Simulation summary

With r2SCAN on HSE06 geometries, we obtain for a nearest-neighbor v$_\text{O}$–v$_\text{O}$ pair in orthorhombic Si$_{2}$N$_{2}$O (Cmc2$_{1}$) (Q = +1, S = 1/2, point group ~Cs) (remark: this charge is never the stable one) a sum of N atomic spin populations of 0.36 electrons, a sum of O atomic spin populations of 0.03 electrons and a sum of Si atomic spin populations of 0.61 electrons.